Calculated properties

According to r²SCAN, cubic Zn3Mo2Ge (space group P4132) has a cell volume per atom of 14 Å3/atom.
At the r²SCAN+D4 level, monoclinic Nb4Ti2N3I2Cl4 (space group C2/m) shows a cell volume per atom of 19 Å3/atom.